According to r2SCAN+rVV10, Bi6TaO12 (No. 148) has a contrast of the reflectance between polarisations at 633 nm of 1 points.